Calculated properties

Ta on Nb's site in amorphous Ni60Nb40, mean over sites by PBEsol on r2SCAN geometries (remark: the same calculation in r2SCAN missed its lab check; a learned potential made the glass; only 2 sites gave a value; sites were chosen for an easy hop of the host's atom) -> Q − Q_self for the vacancy hop, with Nb as the self-diffusing atom (barrier difference less binding) 0.10 eV